Computed values

According to r²SCAN+rVV10, the reaction Zn(C2H5)2(g) → ZnC2H5* + C2H5* (dissociative adsorption; ZnC2H5 goes to the As atom and C2H5 to the In atom) at a threefold atom at the trench's edge and the dimer atom that it bears (bare In and bare As) on clean InAs(001)-β2(2×4) (2.96 nm² cell) has a length of the new Zn-As bond in the product of 2.33 Å and a length of the new C-In bond in the product of 2.19 Å.